Computed values

Compound  Space group  Functional  Optical dielectric constant calculated with r2SCAN
Ga3AsSe2  P3m1  r2SCAN meta-GGA  8.18
Al2S3  Cc, #9  r2SCAN meta-GGA  4.48
CoFe3IrS13  P2_1, #4  r2SCAN meta-GGA  13.48
Ag2BeGeSe4  I-4, #82  r2SCAN meta-GGA  8.04
NaVO3  R3c, #161  r2SCAN meta-GGA  5.12
KNbTe2  R3m, #160  r2SCAN meta-GGA  12.83
Sc2O2S  P-3m1, #164  r2SCAN meta-GGA  5.82
YVO4  I41/amd  r2SCAN meta-GGA  3.96
LiAl3GeSb2  P3m1, #156  r2SCAN meta-GGA  11.51
Cs2SnBr2F2  Pnma, #62  r2SCAN meta-GGA  2.99
Hg2GeSe4  Pc  r2SCAN meta-GGA  9.00
monoclinic AgSbS2  C2/c, #15  r2SCAN meta-GGA  9.25